Calculations on Rb3ErP2O8 in P-3m1, no. 164 with TPSSh yield a calculated energy of the lowest unoccupied state relative to the highest occupied state of 4.002 eV and a largest single-site spin moment (m_max) of 2.854 Bohr magnetons.
Calculations on a neutral Sb-site vacancy (V(Sb)) (site 1 of 2) in Al6PAs3Sb2 in Pm, no. 6 (calculated in a cell of 24 atoms) with WC yield a calculated energy of the lowest unoccupied state relative to the highest occupied state of 0.000 eV.
With HSE12, we obtain for Ca3C3Cl2 in Cmcm, no. 63 a calculated energy of the lowest unoccupied state relative to the highest occupied state of 2.287 eV.
Calculations on Ge replacing O (Ge(O)) (site 2 of 2) in SrNi4O8 in R-3m, no. 166 (site fraction 1/16) with DFT (LDA) (remark: doubtful: the moment doesn't fit the electron count, so bands are partly filled on this k-mesh) yield a calculated energy of the lowest unoccupied state relative to the highest occupied state of 0.000 eV.
Calculations on a neutral Sb antisite on the As site (Sb(As)) (site 1 of 2) in Ga6PAs2Sb3 in P3m1, no. 156 (calculated in a cell of 36 atoms) with DFT (PBEsol) yield a calculated energy of the lowest unoccupied state relative to the highest occupied state of 0.000 eV.
Calculations on a neutral In self-interstitial (In(i)) in In4Se3S in Imm2, no. 44 (calculated in a cell of 32 atoms) with HSE06+D3(BJ) yield a calculated energy of the lowest unoccupied state relative to the highest occupied state of 0.000 eV.
With TM, we obtain for InGa3P3Sb in Pmm2, no. 25 a calculated energy of the lowest unoccupied state relative to the highest occupied state of 0.103 eV.
Calculations on C replacing N (C(N)) in Na5WNO4 in Cmc21, no. 36 (site fraction 1/4) with DSH yield a calculated energy of the lowest unoccupied state relative to the highest occupied state of 2.908 eV, a net spin magnetisation per cell of 1 Bohr magnetons and a largest single-site spin moment (m_max) of 0.413 Bohr magnetons.